{"formula": "stage-1 LiC₆(10-10) surface", "case": "thickness t = 7.5 Å", "xc": "DFT (PBEsol)", "surface energy σ [J/m2]": 4.1}
{"formula": "Al₃Ag(010) surface", "sg": "R-3m", "case": "thickness t = 8.7 Å", "xc": "EAM (force field)", "surface energy σ [J/m2]": 1.1}
{"formula": "Ni₃Ta(100) surface", "sg": "Pmmn", "case": "thickness t = 8.5 Å", "xc": "PET-OMat-S (machine-learned potential)", "surface energy σ [J/m2]": 2.3}
{"formula": "GeSc₂Se₂Te₂(100) surface", "sg": "Imm2", "case": "thickness t = 5.6 Å", "xc": "SevenNet-0 (machine-learned potential)", "surface energy σ [J/m2]": 0.1}
{"formula": "cubic TiS₂(001) surface", "sg": "Fd-3m", "case": "thickness t = 7.2 Å", "xc": "PET-OMat-S+D3(BJ) (machine-learned potential)", "surface energy σ [J/m2]": 0.7}
{"formula": "high-temperature clinoenstatite (MgSiO₃)", "case": "(001)-oriented surface, thickness t = 5.0 Å", "xc": "PBEsol+D3(BJ)", "remark": "doubtful: it includes the strain energy of another functional's geometry", "surface energy σ [J/m2]": 1.4}
{"formula": "BSbO₄(100) surface", "sg": "I-4", "case": "thickness t = 7.2 Å", "xc": "MACE-MPA-0 (machine-learned potential)", "surface energy σ [J/m2]": 1.1}
{"formula": "Cd2SeTe", "sg": "P3m1", "case": "(11-20) surface, 4.4 Å film", "xc": "DFT (PBE)", "remark": "doubtful: it includes the strain energy of another functional's geometry", "surface energy σ [J/m2]": 0.2}